DFT-PBEsol predicts that a (001)-oriented surface of Ti$_{3}$Zn$_{2}$O [P4$_{1}$32] (8.4 Å film) has a surface energy σ of 2.23 J/m2. DFT-HSE06 predicts that ordered Al$_{0.5}$Ga$_{0.5}$O [Imm2] has an atomic volume of 13.1 Å3/atom. DFT-PBEsol gives Co$_{6}$BSiGe [P$\bar{6}$] an E$_{f}$ of -0.30 eV/atom. DFT-HSE06 gives RbCdIrCl6 [C2] an a of 6.575 Å, a c-axis lattice parameter of 7.286 Å, a ρ of 3.670 g/cm^3, an average nearest-neighbor distance ⟨d$_{NN}$⟩ of 2.492 Å and a mean nearest-neighbour (NN) distance of rubidium for a coordination number of 6 of 3.319 Å.